Q: What does phonons alone in r2SCAN, at 300 K give for monoclinic Zr$_4$CN$_3$ (space group C2/m)?
A: The r2SCAN electron mean free path at 300 K is 6.5 nm.

Q: What does phonons alone in r2SCAN, at 300 K give for tetragonal Nd$_2$MgNi$_2$ (space group P4/mbm)?
A: The r2SCAN electron mean free path at 300 K is 3.8 nm.

Task: estimate the phonons alone in r2SCAN, at 300 K result for rhombohedral Ho$_3$Cd$_8$ (space group R-3m).
Answer: r2SCAN electron mean free path at 300 K 10.6 nm

Q: What does phonons alone in r2SCAN, at 300 K give for ScNiAl2 (space group Cmcm)?
A: The r2SCAN electron mean free path at 300 K is 10.1 nm.

Q: What does phonons alone in r2SCAN, at 300 K give for Ta4CoAs (space group P4/mcc)?
A: The r2SCAN electron mean free path at 300 K is 4.4 nm.

Task: estimate the phonons alone in r2SCAN, at 300 K result for orthorhombic Sc$_6$Ni$_2$Al (space group Immm).
Answer: r2SCAN electron mean free path at 300 K 1.9 nm

Task: estimate the phonons alone in r2SCAN, at 300 K result for Sc6C2O3 (space group C2/m).
Answer: r2SCAN electron mean free path at 300 K 8.6 nm

Task: estimate the phonons alone in r2SCAN, at 300 K result for hexagonal Ti$_2$Ge (space group P-62m).
Answer: r2SCAN electron mean free path at 300 K 6.8 nm

Task: estimate the phonons alone in r2SCAN, at 300 K result for monoclinic Pt$_3$Si.
Answer: r2SCAN electron mean free path at 300 K 15.9 nm

Task: estimate the phonons alone in r2SCAN, at 300 K result for tetragonal MoGeSi (space group P4/nmm).
Answer: r2SCAN electron mean free path at 300 K 31.7 nm

Q: What does phonons alone in r2SCAN, at 300 K give for Zr2NiSi (space group P21/m)?
A: The r2SCAN electron mean free path at 300 K is 2.8 nm.

Q: What does phonons alone in r2SCAN, at 300 K give for Y3Cu4Si4 (space group Immm)?
A: The r2SCAN electron mean free path at 300 K is 16.2 nm.

Task: estimate the phonons alone in r2SCAN, at 300 K result for monoclinic Ti$_4$NbC$_4$ (space group C2/m).
Answer: r2SCAN electron mean free path at 300 K 10.3 nm

Task: estimate the phonons alone in r2SCAN, at 300 K result for monoclinic ScNi$_8$P$_2$ (space group C2/m).
Answer: r2SCAN electron mean free path at 300 K 6.8 nm

Task: estimate the phonons alone in r2SCAN, at 300 K result for trigonal Sn$_2$Se$_3$ (space group P-3m1).
Answer: r2SCAN electron mean free path at 300 K 4.0 nm

Q: What does phonons alone in r2SCAN, at 300 K give for Sr2Pd2Ag15 (space group R-3m)?
A: The r2SCAN electron mean free path at 300 K is 19.0 nm.

Q: What does phonons alone in r2SCAN, at 300 K give for monoclinic Pd$_5$Se$_2$ (space group C2/c)?
A: The r2SCAN electron mean free path at 300 K is 2.2 nm.

Q: What does phonons alone in r2SCAN, at 300 K give for rhombohedral Sr$_2$Pd$_2$Zn$_{15}$ (space group R-3m)?
A: The r2SCAN electron mean free path at 300 K is 8.4 nm.

Task: estimate the phonons alone in r2SCAN, at 300 K result for Hf8C2N3 (space group C2/m).
Answer: r2SCAN electron mean free path at 300 K 4.5 nm

Q: What does phonons alone in r2SCAN, at 300 K give for rhombohedral Ho$_2$Pt$_6$B (space group R-3m)?
A: The r2SCAN electron mean free path at 300 K is 9.5 nm.

Task: estimate the phonons alone in r2SCAN, at 300 K result for Tb2PbN (space group #194).
Answer: r2SCAN electron mean free path at 300 K 9.3 nm

Q: What does phonons alone in r2SCAN, at 300 K give for Pd8Ge2Si (space group C2/m)?
A: The r2SCAN electron mean free path at 300 K is 7.8 nm.

Task: estimate the phonons alone in r2SCAN, at 300 K result for trigonal Hf$_6$ON$_2$ (space group P-31m).
Answer: r2SCAN electron mean free path at 300 K 2.0 nm

Q: What does phonons alone in r2SCAN, at 300 K give for orthorhombic K$_2$AgAu (space group Cmcm)?
A: The r2SCAN electron mean free path at 300 K is 16.6 nm.